At the HSE06 hybrid DFT level, Sr2(PO4)I (space group P2_1/c, #14) shows a calculated minimum direct band gap of 5.37 eV, a calculated band gap with SOC of 5.09 eV and a calculated direct band gap with SOC of 5.09 eV.